Simulation summary

With r2SCAN+rVV10, we obtain for Ag3HfTe4 in P-43m, No. 215 (remark: the crystal is unstable) an energy given off on taking up O2 of 10.20 eV per molecule. Calculations on CuCrO2 in P63/mmc (species: O2) with r2SCAN meta-GGA yield an energy given off on taking up O2 of 2.34 eV per molecule and a mass that the first step takes up as O2 of 5.4 %. Calculations on In2TeS4 in I4/m with r2SCAN+rVV10 (remark: the crystal is unstable) yield an energy given off on taking up O2 of 4.07 eV per molecule. Calculations on Au3AsSe4 in Pmn21 with r2SCAN meta-GGA (remark: the crystal is unstable) yield an energy given off on taking up O2 of 9.68 eV per molecule.